Calculated properties

one excess Ag atom in amorphous Si-rich silicon nitride (SiN) hydrogenated to 13 at.% H, 0 charge state, average over supercells / HSE06 on r2SCAN geometries (remark: not checked against measurements; the glass is a bond-switching model; the guest binds to a flaw of the glass in some cells; a lower path may be missing) / diffusion barrier for 10 Å of travel starting at the global-minimum site: 1.64 eV
NH$_{3}$* on I-precovered Mo(321), 6.3 I nm⁻², simulation cell of 1.11 nm² in the surface plane / optB88-vdW//rev-vdW-DF2 (remark: the same calculation in rev-vdW-DF2 missed its lab check on clean surfaces) / adsorption energy (negative values indicate binding): -1.04 eV / ΔE$_{ads}$ relative to the clean surface (positive = weaker adsorption): 0.15 eV